DFT results

DFT-r2SCAN gives an O atom (neighbours Zn at 1.93 Å (which has 4 O), Zn at 2.09 Å (4 O), In at 2.18 Å (4 O), In at 2.23 Å (6 O); 3.15 Å from the defect) at an O vacancy (charge 0; the missing O was bonded to 2 In and 1 Ga; nearest metals In at 1.7 Å, In at 1.8 Å, Ga at 2.4 Å, Ga at 3.5 Å and In at 3.7 Å) in InGaZnO4 quenched into the amorphous state at 270 K ps⁻¹ (remark: such values missed their lab check; a learned potential made the glass; includes a lasting rearrangement of the glass) a C_Q (e²qQ/h) of ¹⁷O of 2.35 MHz and an EFG asymmetry parameter η of 0.52.